Calculated properties

According to HSE06, a regular Si-O bond near the interface of SiO2 on relaxed Si0.25Ge0.75(001) (2.1 Å into the amorphous SiO2 from interface 1, total charge 0, reaction: among the atoms of Si-O + H2, a step that breaks Si-O and H-H and forms Si-H and O-H) (remark: one path at one site in one model; not checked against measurements) has an energy of the initial state relative to the neutral site alone and H2 in the gas of 0.06 eV and an energy of the final state relative to the neutral site alone and H2 in the gas of 1.87 eV.